Ga5HO8 (space group P6_3mc, No. 186), Zn_Ga; r²SCAN, against HSE06's band edges; trap depth of the deepest defect level, relative to the nearest band edge 1.23 eV; dopant acceptor level above the VBM 1.23 eV